DFT results

## Zn5Se3Te2 (space group Imm2), +2% uniaxial strain along [001], other dimensions held
Stillinger-Weber (force field) results
total energy per atom referenced to zero strain: 3.147 meV per atom
uniaxial stress σ (positive in tension): 1.989 GPa

## GaSc2P3 (space group P-6m2)
r2SCAN results
formation energy from the elements: -0.9 eV per atom